DFT results

* orthorhombic Ti4CN (space group Cmmm), substitutional Mo on the Ti site (next to 2 C and 1 N), sublattice concentration 1/16: PBE (remark: doubtful: it includes the strain energy of another functional's geometry) ΔE_sub 0.6 eV
* tetragonal Hf3ZrO8 (space group I-42m), substitutional vanadium on the Hf site (site 2 of 2), sublattice concentration 1/6: r2SCAN M_tot per cell 1 μ_B, largest single-site spin moment (m_max) 0.963 μ_B
* monoclinic HfZrS3Te (space group Cm), 2D sheet, thickness 1 layer: PBE+D3(BJ) energy of cleavage 0.4 J m-2
* antifluorite Li2Se (space group Fm-3m), (111) surface, 17.2 Å film: PBEsol E_surf 0.3 J m-2
* LaOBiSe2, sheet: PBE electron affinity χ 4.4 eV
* rhombohedral NiPt (space group R-3m), (11-20) surface, 9.4 Å thick: PBEsol work function Φ 5.0 eV
* monoclinic Ni3Sn2Sb2 (space group C2/m): PET-OMat-S (machine-learned potential) (remark: without LO-TO splitting) highest optical phonon frequency at Γ 234 cm^-1
* rock-salt LaTe (space group Fm-3m), (110) surface, 11.3 Å film: rVV10 (remark: doubtful) DOS within ~0.2 eV of E_F 0.957 states/eV per atom
* monoclinic Ge2BiSbTe5 (space group Cm): PBEsol Bi–neighbour distance averaged over the 6 closest atoms 3.086 Å, Sb–neighbour distance averaged over the 6 closest atoms 3.051 Å
* orthorhombic AgGaSeS (space group I212121): PBEsol ω_max(Γ) of the simulation cell 332.5 cm^-1, alloy formation enthalpy from the I-42d parent compounds AgGaS2 and AgGaSe2 4.884 meV per atom
* trigonal Pt2SSe2Te (space group P3m1): PBE+D3(BJ) DOS within ~0.4 eV of E_F 0.298 states/eV per atom
* trigonal Pd6GeSi2 (space group P3), substitutional Bi on the Si site (site 1 of 2), sublattice concentration 1/6: r2SCAN (remark: doubtful: it includes the strain energy of another functional's geometry) ΔE_sub 1.7 eV